Computed values

transition-state theory on optB88-vdW//r²SCAN+rVV10 predicts that the reaction Ru(tmm)(CO)3 → Ru(tmm)(CO)2* + CO (Ru(tmm)(CO)3 = tricarbonyl(trimethylenemethane)ruthenium) at a full inhibitor layer of butanethiol (bound by BuSH + F* → C4H9S* + HF; 4.2 per nm²) on amorphous HfO2 with 6.7 F per nm² (1.19 nm² cell, gas at 10 Pa) (remark: not checked against measurements; a higher saddle may lie on the way; a surface atom is drawn up, over an unknown barrier; an unconfirmed saddle; one patch of a glass that a learned potential made; the slab has a lower form; with estimated vibrations) has a log10(k/s⁻¹) from the adsorbed state at 250 °C of -16.1.